Within r²SCAN, amorphous Ti35Al15N50 with one Ti atom replaced by Pd (mean of the per-site values) (remark: a learned potential made the glass) is found to have a Bader charge of Pd of -0.04 e, a volume assigned to palladium by Bader partitioning of the charge density of 17.4 Å^3, a μ(Pd) of 0 μB and a distance between Pd and the closest atom of 2.14 angstrom. An O atom (bonded to 3 Ga; 2.72 Å from the defect) at an O vacancy (charge 0; the missing O was bonded to 4 Ga; nearest metals Ga at 1.9 Å, Ga at 1.9 Å, Ga at 2.4 Å, Ga at 2.8 Å and Ga at 3.1 Å) in non-crystalline In-Ga oxide of metal composition In:Ga = 1:5 was studied in HSE06 on r²SCAN geometries (remark: such values missed their lab check; a learned potential made the glass; includes a lasting rearrangement of the glass), where its oxygen-17 quadrupolar coupling C_Q equals 7.09 MHz. A F–C defect pair (F_O–C_O) in bixbyite In2O3 (charge 0, spin 1/2, about C1 symmetry, nucleus: In with 5 O at 2.18 to 2.21 Å and 1 C at 2.33 Å, 2.33 Å from the atom with the most spin) was studied in HSE (remark: this charge is never the stable one), where its e²Qq/h of ¹¹⁵In equals 157 MHz, its EFG asymmetry parameter η equals 0.28, its Voronoi atomic spin population ρ equals 0.057 electrons, its site-projected net spin of s character (PAW sphere) equals 0.016 electrons, its PAW-sphere p spin population of the atom equals 0.027 electrons and its Nd↑ − Nd↓ in the atom's PAW sphere equals 0.015 electrons. Within transition-state theory on r²SCAN+rVV10 with PBEsol's prefactor, a single Ge adatom on Pd(100) (remark: this method missed its lab check on barriers; the slab's magnetism may be an artefact; the prefactor is assumed, and may be tenfold off) is found to have a site-exchange rate per path with a top-layer atom, 25 °C of 0.79 s⁻¹, a site-exchange rate per path with a top-layer atom, 100 °C of 290 s⁻¹, a site-exchange rate per path with a top-layer atom, 250 °C of 250000 s⁻¹ and a site-exchange rate per path with a top-layer atom, 400 °C of 1e+07 s⁻¹. Se on P's site at the P core of the 30° Shockley partial in InP (F-43m) (Burgers vector 1/6⟨112⟩, line along ⟨110⟩, glide plane (111), core structure: glide set, with its core atoms paired along the line, one defect per 16.7 Å of line) was studied in r²SCAN (remark: this method missed its lab check in Si; only the best place tried, as it's hardly bound or is repelled; includes the potential of a charged line, which depends on the cell), where its defect–dislocation binding energy for q = +1, positive for attraction equals -0.03 eV. Within rev-vdW-DF2, an ordered monolayer of the aminosilane C15H35NOSi (O-H* + R-SiMe2(NMe2) → O-SiMe2R* + HNMe2, R = 11-hydroxyundecyl) on surface-hydroxylated alpha-Al2O3(0001) with bridged OH groups at an areal density of 15.3 nm⁻² (areal density 2.56 nm⁻², 2-molecule supercell) (remark: this kind of calculation missed its lab check; such changes were mostly too negative) is found to have a ΔWF upon coating (vacuum-level offset, band bending not included) of -0.39 eV. thermal ALD of W on W(110) from WH2Cp2, then CH3CH2I, then H2 (doses: 10 Pa for 2 s then 100 Pa for 10 s then 100 Pa for 10 s, with 5 s purges) was studied in a mean-field microkinetic model on RPBE//rev-vdW-DF2 (worse than guessing on published processes) (remark: this model missed its lab check; the precursor already loosens a ligand as it lands; the model has no sink for the precursor's carbon, so any that stays limits growth; no growth of W, with solid C favoured; that may be false, as this functional puts deposition too far uphill), where its net W GPC at 100 °C equals 0.00 atoms/nm², its net W GPC at 200 °C equals 0.00 atoms/nm² and its net W GPC at 400 °C equals 0.0052 atoms/nm². The etch step CH3F(g) → CH3 (on 1 As) + F (on 1 In) (CH3F breaking its C-F bond) on pristine InAs(110) (in-plane cell area of 1.57 nm²) was studied in r²SCAN+rVV10 (remark: not checked against measurements), where its initial-state adsorption energy Ead (negative for binding) equals -0.45 eV and its energy of reaction (infinitely separated reactants to product) equals -1.25 eV. A Mg–Mg defect pair (Mg_Si–Mg_Si) in 4H-SiC (4H polytype, charge +1, spin 5/2, on the hexagonal site of Si and the quasi-cubic site of Si, about Cs symmetry, nucleus: C with 3 Si at 1.84 to 1.85 Å and 1 Mg at 2.11 Å, 3.26 Å from the atom with the most spin) was studied in PBEsol on HSE06 geometries (remark: not a gapped ground state in this method), where its isotropic ¹³C hyperfine coupling constant equals 4.42 MHz, its dipolar ¹³C hyperfine coupling constant T (A∥ = a_iso + 2T) equals 4.10 MHz and its Voronoi atomic spin population ρ equals 0.253 electrons. Within optB88-vdW//rev-vdW-DF2, Co(tmeda)Cl2 adsorbed on Co/Si-terminated CoSi(100) precovered with 3.8 I per nm² (1.56 nm² cell, tmeda: tetramethylethylenediamine) (remark: the same calculation in rev-vdW-DF2 missed its lab check on clean surfaces; the search may have missed a lower arrangement of the layer) is found to have a ΔE_ads (negative for stable adsorption) of -2.69 eV. A Cu–Sn defect pair (Cu_i–Sn_Hf) in monoclinic HfO2 (P21/c, monoclinic) (charge 0, spin 1/2, about C1 symmetry, nucleus: Sn with 5 O at 2.03 to 2.21 Å and 1 Cu at 2.45 Å, part of the defect and with the most spin) was studied in HSE (remark: this charge is never the stable one; the isotropic part lacks core polarization), where its tin-119 hyperfine tensor eigenvalue with the smallest absolute value equals -20242 MHz, its intermediate-magnitude principal component of the tin-119 hyperfine interaction equals -20244 MHz and its largest-magnitude principal value of the ¹¹⁹Sn hyperfine tensor equals -20629 MHz. Si-C cleavage by F⁻(aq) in SiF3-CH2CH2SiH3 (cluster model for SiC or SiCO) (3 added explicit waters, c(etchant) = 1 mol/L, along the associative path) was studied in ωB97M-V/C-PCM//B3LYP-D4 (remark: this method missed its lab check), where its Gibbs free energy of association of the separated reactants into the reactant complex at 25 °C equals 36.7 kJ mol⁻¹, its Gibbs energy of the first transition state relative to the separated reactants (Si-F forms and Si-O forms, 25 °C) equals 94.0 kJ/mol, its Gibbs free energy change for forming the intermediate adduct from the separated reactants at 25 °C equals 9.7 kJ mol⁻¹, its ΔG‡(TS2) with respect to the separated reactants for Si–C scission with H transfer at 25 °C equals 113.6 kJ mol⁻¹ and its Gibbs energy ΔG of the post-reactive complex relative to the reactants at infinite separation (25 °C) equals -114.2 kJ mol⁻¹. A Cr–B defect pair (Cr_i–B_Si) in Si-I (defect charge +1, Cs symmetry, near-C3v geometry) was studied in r²SCAN, where its ⟨d(B–Si)⟩ (defect B, 3 neighbors, 64-site cell, 1 k-point) equals 2.132 angstrom and its net μ_spin equals 4 μB. surface-bound PH2 on aluminum-terminated NiAl(100) was studied in rev-vdW-DF2, where its net QTAIM charge on the adsorbate equals -0.84 e, its ΔΦ upon adsorption (1 adsorbate per 1.0 nm²) equals -0.24 eV and its highest adsorbate normal-mode frequency (harmonic approximation) equals 2319 cm-1. Within r²SCAN, interstitial Ar in monoclinic ZrO2 (P21/c) (remark: this charge state isn't settled) is found to have a d_min(Ar–Zr), q = +4 of 2.56 angstrom. The reaction O-Co(C5H5)* + NH3 → O-Co(NH2)* + CpH (co-reactant's ligand exchange; following O-H* + CoCp2 → O-Co(C5H5)* + CpH; the grafted Co is bonded to one O and one OH of the surface) on α-cristobalite SiO2(101) with 4.9 single Si-OH groups per nm² (surface supercell of 1.63 nm²) was studied in transition-state theory on rev-vdW-DF2//r²SCAN+rVV10 (remark: r2SCAN+rVV10 missed its lab check on barriers; a spin crossing wasn't calculated; its electronic state is in doubt; the products lie above the transition state; the reference surface isn't in its lowest form), where its common logarithm of the barrier-crossing frequency per free site, in s⁻¹, from the gas at 1 Torr and 400 °C equals -1.9. The band of the antisymmetric N-H stretch of NH2 bonded to N and Rh (one mode per cell) at the reacting site after the step N2H4 → NHNH2* + H* (N2H4 dissociates at a bond to H) on bare Rh(111) (1.0 nm² cell) was studied in r²SCAN+rVV10 (remark: not checked against measurements; the product may have lower forms), where its absolute IR intensity A per cell (E-field perpendicular to the surface) equals 0.0 km/mol. Within r²SCAN+rVV10//rev-vdW-DF2, the reaction SiH3Cl* → SiH3* + Cl* on Si-terminated MnP-type RhSi(011) (axes b < a < c) precovered with 4.4 PF3 per nm² (A = 1.58 nm²) (remark: the same calculation in rev-vdW-DF2 missed its lab check on clean surfaces' barriers; an adsorbed state may be short-lived) is found to have an intrinsic activation energy of the surface step, from the adsorbed reactant of 1.33 eV. the reaction 1/2 [Cu(iPr-amd)]2(g) → Cu(s) + CH3CH(CH3)NC(CH3)NC(CH3)CH3(g) + 1/2 H2(g) (iPr-amd: N,N'-diisopropylacetamidinate) was studied in rev-vdW-DF2 (remark: this method missed its lab check, putting depositions too far uphill), where its reaction energy (electronic) equals 0.51 eV, its Gibbs reaction energy at 200 °C, all gases at 1 bar each equals -0.52 eV, its Gibbs reaction energy at 300 °C, all gases at 1 bar each equals -0.70 eV and its Gibbs reaction energy at 400 °C, all gases at 1 bar each equals -0.89 eV. Within ωB97M-V//r²SCAN+rVV10, the etch reaction SnF4(s) + Hdmae(g) → SnF3(dmae)(g) + HF(g) (dmae = 2-dimethylaminoethoxide) of bulk SnF4 (I4/mmm) (remark: only r2SCAN+rVV10 has a lab check's verdict) is found to have a ΔE_overall per atom removed of 1.12 eV. Within HSE06 ΔSCF on r²SCAN geometries, a Zn atom (neighbours O at 1.93, 1.93 and 1.95 Å; H at 1.68 Å; nearest metal In at 3.15 Å; 1.68 Å from the defect) at interstitial H (charge -1; as H on metal; nearest metals Zn at 1.7 Å, In at 1.9 Å, Zn at 2.2 Å, Zn at 3.3 Å and In at 3.5 Å) in amorphous oxide with a metal composition of In:Ga:Zn = 5:1:6 (remark: not checked against measurements; a learned potential made the glass; usually not the lowest form at this charge; without the cell's charged background, about 0.2 eV higher per unit of positive charge) is found to have a Zn 2p core-level shift (CLS) from the mean Zn binding energy in the pristine film of -0.20 eV. An O atom (bonded to 4 Ga; 3.33 Å from the defect) at an O vacancy holding one H (charge -1; as H on metal; the missing O was bonded to 3 Ga; nearest metals Ga at 1.6 Å, Ga at 1.7 Å, Ga at 2.2 Å, Ga at 3.2 Å and Ga at 3.3 Å) in non-crystalline Ga-Zn oxide of metal composition Ga:Zn = 5:1 was studied in HSE06 on r²SCAN geometries (remark: such values missed their lab check; a learned potential made the glass; metals trap two of the electrons), where its oxygen-17 quadrupolar coupling C_Q equals -2.44 MHz. Within ωB97X-D3(BJ), the pre-reactive complex for gas-phase ligand exchange between CuCl and GeH4 to form CuH and GeH3Cl (singlet state) is found to have a Cu–Cl separation for the bond that undergoes scission in the reaction of 2.09 angstrom, a Cu-Cl Mayer bond order (bond broken by the reaction) of 0.99, a Ge–H separation for the bond that undergoes scission in the reaction of 1.63 angstrom, a Ge-H Mayer bond order (bond broken by the reaction) of 0.56, a Cu–H separation for the bond created by the reaction of 1.60 angstrom and a MBO(Cu–H) for the bond formed during the reaction of 0.41. Within ωB97M-V//r²SCAN+rVV10, NO on GaN(0001) with 75% of top Ga sites capped by OH and 25% by H2O (undissociated, 0.95 molecules/nm²) (remark: not checked against measurements; the slab has an unscreened polarization field; the surface is metastable, as it has a lower form) is found to have a binding energy to the surface (negative if bound) of -0.16 eV. Within r²SCAN, an O atom (of a hydroxyl; neighbours Ga at 1.89 Å (which has 4 O), Zn at 2.10 Å (5 O), Zn at 2.21 Å (4 O); H at 0.977 Å; 0.98 Å from the defect) at interstitial H (charge +1; as a hydroxyl; nearest metals Zn at 2.3 Å, Ga at 2.5 Å, Ga at 2.6 Å, Zn at 2.7 Å and Ga at 3.1 Å) in amorphous oxide with a metal composition of In:Ga:Zn = 1:3:6 (remark: such values missed their lab check; a learned potential made the glass) is found to have an oxygen-17 quadrupolar coupling C_Q of -5.78 MHz and an EFG asymmetry parameter η of 0.35. Within HSE06 (relaxed in HSE06) + transition-state theory with r²SCAN prefactors, H2 as a molecular interstitial in an amorphous oxide with cation composition In:Ga = 1:2 (mean over sites beside voids) (remark: a learned potential made the glass; not checked against measurements) is found to have a common logarithm of the H2 jump rate over the lowest barrier, per second, 100 °C, charge state 0 of -0.2, a common logarithm of the H2 jump rate over the lowest barrier, per second, 250 °C, charge state 0 of 3.3 and a common logarithm of the H2 jump rate over the lowest barrier, per second, 400 °C, charge state 0 of 5.3. Within ωB97M-V/C-PCM//B3LYP-D4, low-k OSG Si-O scission by OH⁻(aq) with N(CH3)4⁺(aq) (cluster model Si(CH3)2(OH)-OSiH3) (microsolvated by 3 additional H2O, c(preassociated etchant) = 1 mol/L, associative path) (remark: this method missed its lab check; the change with temperature is unreliable) is found to have a decadic logarithm of the Eyring–Polanyi rate per bond in s⁻¹ at 80 °C with the pre-formed etchant complex at 1 mol dm⁻³ of 4.1. Sn substituting for Rh at the Σ3 (111)[1-10] symmetric tilt grain boundary in CsCl-type RhAl (most stable site, one solute atom per 0.61 nm²) was studied in r²SCAN, where its nearest Rh neighbor distance of the Sn solute equals 2.67 angstrom, its nearest Al neighbor distance of the Sn solute equals 2.70 angstrom, its net atomic charge of the Sn solute (Bader) equals -0.42 e and its V_Voronoi of the Sn solute equals 16.1 Å^3. a shorted capacitor of polar (Pca21) Hf0.5Zr0.5O2 (001) between W(110) electrodes (8 cation planes thick, ordered alloy, bcc W strained to fit the film, abrupt single-domain model, polarization counted from cubic fluorite, with 1/2 N added for each outermost cation at its top interface, polarized toward the top interface) was studied in PBEsol on r²SCAN+rVV10 geometries (remark: not checked against measurements), where its out-of-plane internal field E_int in the film (positive if parallel to the polarization) equals 2.2 MV/cm. Within HSE06 on r²SCAN geometries, Cu interstitial migration in Ta4N3 (I4/mmm, tetragonal) (NaCl-derived structure with ordered structural vacancies) (remark: not checked against measurements; a lower path may be missing; a hybrid on so coarse a k-mesh is unreliable in a metal) is found to have an in-plane migration barrier, (001) plane of 4.38 eV. A Ga atom (neighbours O at 1.81, 1.86, 1.92 and 1.97 Å; nearest metal Ga at 2.85 Å; 3.72 Å from the defect) at an O vacancy (charge +2; the missing O was bonded to 2 In and 1 Ga; nearest metals Ga at 2.0 Å, In at 2.3 Å, In at 2.5 Å, Ga at 2.7 Å and In at 3.0 Å) in non-crystalline In-Ga oxide of metal composition In:Ga = 2:1 was studied in HSE06 on r²SCAN geometries (remark: such values missed their lab check; a learned potential made the glass), where its nuclear quadrupole coupling constant C_Q of ⁷¹Ga equals -26.8 MHz and its EFG asymmetry parameter η equals 0.79. Within r²SCAN, a vacancy of Zr next to interstitial H in ZrSiO4 (I41/amd) (charge -3) is found to have a net Bader charge of one silicon atom located 3.0 Å from the centre of the defect of 3.19 e, a net Bader charge of one oxygen atom located 3.1 Å from the centre of the defect of -1.45 e, a net Bader charge of one zirconium atom located 3.2 Å from the centre of the defect of 2.74 e, a net Bader charge of one silicon atom located 3.3 Å from the centre of the defect of 3.19 e, a net Bader charge of one oxygen atom located 3.6 Å from the centre of the defect of -1.49 e and a net Bader charge of one oxygen atom located 3.7 Å from the centre of the defect of -1.49 e.